Computed values

formula & symmetry & system & functional & remark & result \\
\hline
LaPd$_{2}$Al$_{3}$ & P6/mmm, #191 & - & DFT (PBEsol) & - & formation energy -0.84 eV per atom \\
Pt$_{2}$Pd$_{2}$Zn & C2/m, #12 & - & GAM & - & volume 15.6 Å³ per atom \\
CoF$_{3}$ & R-3c, #167 & - & WC & - & net magnetic moment 0.70 μB per atom \\
CSi$_{2}$Ge$_{3}$ & Imm2, #44 & - & DFT (PBEsol) & - & volume 17.8 Å³ per atom \\
MgSeO$_{4}$ & Pmn2$_{1}$, #31 & - & HSE06+BSE & - & binding energy of the lowest direct exciton 1.660 eV; energy of the lowest bright exciton 4.460 eV; refractive index at 589 nm with excitons 1.828 \\
TaNbCo$_{2}$Si$_{2}$ & P-4m2, #115 & -1.5% biaxial strain parallel to (001) & DFT (PBEsol) & doubtful & static dielectric constant 30.7 \\
YIrP$_{2}$ & I-4m2, #119 & - & PET-OMat-S (machine-learned potential) & - & elastic constant C44 76.62 GPa; Poisson's ratio (Hill average) 0.312; longitudinal speed of sound in a polycrystal 5.167 km/s; transverse speed of sound in a polycrystal 2.702 km/s; elastic Debye temperature 340.6 K \\
Sr$_{2}$N$_{2}$F & C2/c, #15 & - & PET-MAD-S 1.6 (machine-learned potential) & - & volume 18.0 Å³ per atom \\
rock-salt HfN & Fm-3m & +5.4% shear strain between [001] and [110] & DFT-LDA & without LO-TO splitting & highest zone-center phonon frequency 524 cm⁻¹ \\
Ca$_{4}$GaSn & P4/mmm, #123 & - & DFT (PBEsol) & - & formation energy -0.41 eV per atom \\
CoNiAg$_{4}$ & P4/mmm, #123 & constrained to the CoNiCu$_{4}$ lattice & MACE-MPA-0 (machine-learned potential) & - & lowest optical phonon at the zone centre (negative if imaginary) 109.3 cm⁻¹ \\
Al3InS6 & Cm & +3% biaxial strain in the (001) plane & r2SCAN meta-GGA & - & longest distance from Al to its first shell of neighbours 2.350 Å; strain normal to the (001) plane -1.297 % \\
Ti$_{2}$SnS$_{2}$Se$_{4}$ & P3m1, #156 & - & rev-vdW-DF2 & - & volume 22.7 Å³ per atom \\
Mn$_{2}$FeZn & P4/mmm, #123 & - & HISS & doubtful: it relaxed to a cell whose proportions differ from the given one's by over 8% & volume 15.2 Å³ per atom \\
IrPdGe$_{4}$ & P4/mmm, #123 & - & HSE06 hybrid DFT & - & calculated band gap 0.00 eV \\
Ba2SrAu & P4/mmm & - & PET-MAD-S 1.6 (machine-learned potential) & - & volume 44.7 Å³ per atom \\